r²SCAN+SOC run on Ag2SiTe3 in Cmc21 (remark: The undoped crystal's own electrons and holes change the coefficient by 10 μV/K or more up to 10¹⁹ per cm³ at 900 K, and the second set's often at heavier doping and lower temperature too. Those values hang on the gap, and on giving electrons and holes the same relaxation time. r2SCAN usually makes a gap too narrow. HSE06 gives these bands a gap of 1.12 eV) finished: conductivity-to-relaxation-time ratio (undoped, a direction, 600 K) = 0.0022 ×10¹⁸ per Ω m s, conductivity-to-relaxation-time ratio (undoped, a direction, 900 K) = 0.053 ×10¹⁸ per Ω m s, conductivity-to-relaxation-time ratio (undoped, b direction, 600 K) = 0.0022 ×10¹⁸ per Ω m s, conductivity-to-relaxation-time ratio (undoped, b direction, 900 K) = 0.057 ×10¹⁸ per Ω m s, intrinsic c-axis conductivity per unit relaxation time (σc/τ) at T = 600 K = 0.0041 ×10¹⁸ per Ω m s, intrinsic c-axis conductivity per unit relaxation time (σc/τ) at T = 900 K = 0.098 ×10¹⁸ per Ω m s
r²SCAN+rVV10 run on ZrNH3F4 in P-1, #2 finished: mean vibrational wavenumber of the Zr sublattice = 244 1/cm, mean vibrational wavenumber of the N sublattice = 599 1/cm, mean vibrational wavenumber of the H sublattice = 1737 1/cm, mean vibrational wavenumber of the F sublattice = 313 1/cm
r²SCAN+rVV10 and r²SCAN run on InPSe2S2 in C2, #5 (remark: signs depend on the cell's orientation) finished: piezoelectric constant d34 = -4.0 pC/N, piezoelectric constant d36 = -1.5 pC/N
r²SCAN run on Sr3B6O11F2 in P2_1, #4 (remark: signs depend on the cell's orientation) finished: Pockels coefficient r32 = 0.22 pm/V, Pockels coefficient r43 = 0.20 pm/V
r²SCAN run on BiIrZr in F-43m, #216 finished: strongest infrared line wavenumber = 182 1/cm, intensity of the strongest IR band = 457 km/mol, sum of infrared (IR) band intensities = 695 km/mol, highest polar LO phonon frequency = 201 1/cm
r²SCAN+rVV10 run on BeCdSn2As4 in I-4 finished: highest lattice vibrational frequency = 488 1/cm, ωLO,max at Γ = 488 1/cm, arithmetic mean of the phonon frequencies = 187 1/cm, equivalent Debye temperature for the first phonon frequency moment = 359 K, largest gap in the phonon spectrum = 199 1/cm, phonon zero-point energy EZP = 34.8 meV per atom
r²SCAN+rVV10 run on C8H9F8N4NiSb in P4/nmm finished: Δa/a0 in percent at a ΔV/V0 of 1% = 0.28, Δc/c0 in percent at a ΔV/V0 of 1% = 0.43
r²SCAN run on AgCaP in P-62m, #189 finished: root mean square atomic displacement (Ca, ∥ c, 298 K) = 0.089 Å, rms thermal displacement of Ca atoms normal to the c axis at 298 K = 0.088 Å, root mean square atomic displacement (Ag, ∥ c, 298 K) = 0.121 Å, rms thermal displacement of Ag atoms normal to the c axis at 298 K = 0.105 Å, root mean square atomic displacement (P, ∥ c, 298 K) = 0.084 Å, rms thermal displacement of P atoms normal to the c axis at 298 K = 0.084 Å
r²SCAN+SOC run on BaTaVO6 in P3, holes finished: 900 K Seebeck coefficient when doped to 1e+18 carriers per cubic centimeter = 838 μV K⁻¹, 900 K Seebeck coefficient when doped to 1e+19 carriers per cubic centimeter = 640 μV K⁻¹, 900 K Seebeck coefficient when doped to 1e+20 carriers per cubic centimeter = 443 μV K⁻¹, 900 K Seebeck coefficient when doped to 1e+21 carriers per cubic centimeter = 251 μV K⁻¹
r²SCAN+SOC run on scheelite-type HfGeO4, free carriers (electrons) finished: 300 K Seebeck coefficient when doped to 1e+18 carriers per cubic centimeter = -614 μV K⁻¹, 300 K Seebeck coefficient when doped to 1e+19 carriers per cubic centimeter = -416 μV K⁻¹, 300 K Seebeck coefficient when doped to 1e+20 carriers per cubic centimeter = -225 μV K⁻¹, 300 K Seebeck coefficient when doped to 1e+21 carriers per cubic centimeter = -77 μV K⁻¹
r²SCAN run on Sr3LiAs2H in Pnma, #62, temp. 300 K finished: phonon thermal conductivity along the a axis = 2.4 W m⁻¹ K⁻¹, κ_lat (b axis) = 2.9 W m⁻¹ K⁻¹, κ_lat (c axis) = 1.6 W m⁻¹ K⁻¹
r²SCAN run on ScIn(BO3)2 in R-3 finished: highest lattice vibrational frequency = 1386 1/cm, ωLO,max at Γ = 1386 1/cm, arithmetic mean of the phonon frequencies = 531 1/cm, equivalent Debye temperature for the first phonon frequency moment = 1018 K, largest gap in the phonon spectrum = 281 1/cm, phonon zero-point energy EZP = 98.7 meV per atom